Simulation summary

Ir4Mn (No. 12), at 8 GPa | DFT (r2SCAN) | density of states within about 0.4 eV of the Fermi level 0.775 states/eV per atom | largest spin moment on one atom 3.459 μB